Computed values

CO on the bare Ta-terminated θ-TaN(0001) surface, molecularly adsorbed at 1.12 per nm² by vdW-DF2 (remark: the surface is metastable, as it has a lower form) -> shortest bond from adsorbate C to surface Ta 2.03 Å